Calculated properties

| Formula | System | Functional | Instantaneous restoring force experienced by the CuCl moiety at time 15.18 fs [eV/Å] | Instantaneous restoring force experienced by the CuCl moiety at time 30.37 fs [eV/Å] | Instantaneous restoring force experienced by the CuCl moiety at time 45.85 fs [eV/Å] | Instantaneous restoring force experienced by the CuCl moiety at time 62.72 fs [eV/Å] | Instantaneous restoring force experienced by the CuCl moiety at time 81.31 fs [eV/Å] | Instantaneous restoring force experienced by the CuCl moiety at time 103.49 fs [eV/Å] |
|---|---|---|---|---|---|---|---|---|
| initially clean Cu(111) surface with Cl at a coverage of 6.1 × 10¹⁴ cm⁻² | recoil ejection of CuCl from the surface, kick along the outward normal to the group CuCl as a whole with ligands that it shared with its neighbours, which has 9 Cu-Cu and 2 Cl-Cu bonds to the surface and whose Cu lies 1.86 Å below the highest atom, 0.66 nm² cell at 0 K, one trajectory after a recoil of 6.766 eV | r²SCAN molecular dynamics | 1.63 | 1.58 | 1.60 | 1.18 | 1.09 | 0.90 |